DFT results

Calculations on ordered Mg0.5Zn0.5O [Pmn21] (+2% biaxial strain in the (001) plane) with DFT (PBEsol) yield a m_h* (harmonic average over directions) of 0.841 m_e, a strain energy per atom of 5.284 meV per atom and an average in-plane stress (tensile positive) of 3.530 GPa.
Calculations on Mo2Re [Fmmm] (-1% biaxial strain in the (001) plane) with DFT (PBEsol) yield a longest Mo bond length in the first coordination shell of 2.716 Å and an out-of-plane strain ε_⊥ for the (001) orientation of 0.956 %.